DFT results

[r2SCAN + spin-orbit coupling] L10 IrMn (P4/mmm, #123): orbital magnetic moment of manganese with spins along c = 0.046 Bohr magnetons, orbital moment per Mn atom (M ∥ a) = 0.067 Bohr magnetons